Simulation summary

hybrid DFT (HSE06) predicts that Ca$_{4}$NiSe$_{6}$ (#167) has a calculated band gap of 0.55 eV. DD-RSH-CAM predicts that krypton (Kr) (#225) (+1% isotropic strain within the (111) plane) has a calculated band gap of 12.57 eV. Experiment gives unstrained Kr (solid) a band gap of 11.6 eV (between occupied and unoccupied single-particle bands). DFT-LDA gives Hg$_{2}$Mg$_{2}$Sr (#139) a N(E) within ~0.2 eV of E$_{F}$ of 0.540 states/eV per atom. hybrid DFT (HSE06) predicts that FeGe$_{2}$O$_{6}$Zn (#146) has a magnetic moment of 0.40 μB/atom. r2SCAN+rVV10 gives CdS$_{4}$Sn$_{3}$ (#215) a volume per atom of 31.4 Å³ per atom. optB88-vdW predicts that I$_{3}$InMn (#12) has a magnetic moment of 1.00 μB/atom. PET-MAD-S 1.6 (machine-learned potential) gives CdPb$_{4}$Se$_{5}$ (#166) a volume per atom of 28.1 Å³ per atom. DFT (PBEsol) predicts that BaO$_{12}$Sr$_{3}$Zr$_{4}$ (#111) (ε$_{biax}$ = +1% in the (001) plane, all other strains zero) has a m$_{e}$* of 0.66 m_e. OFR2 gives Ca2PdCuP2 (P-6m2) a volume per atom of 18.9 Å³ per atom. DFT (PBEsol) gives SrRuFeO6 (P-31c) (remark: doubtful) a largest on-site spin moment of 1.729 μ_B. TPSS predicts that TaNbCN (R-3m) (+1.2% uniaxial strain along [0001]) has a N(E) within ~0.2 eV of E$_{F}$ of 0.278 states/eV per atom. DFT (r2SCAN) predicts that F$_{6}$InTl (#148) (lattice fixed to that of BiInF$_{6}$) has an elastic stiffness c33 of 60.83 GPa, an elastic stiffness c44 of 31.80 GPa, a polycrystalline shear wave velocity of 1.733 km/s and a Debye temperature from elastic constants of 219.7 K.